{"formula": "La2H2Se", "sg": "#164", "xc": "r²SCAN", "bulk modulus B [GPa]": 68}
{"formula": "CsIO4", "sg": "#88", "xc": "r²SCAN", "bulk modulus B [GPa]": 19}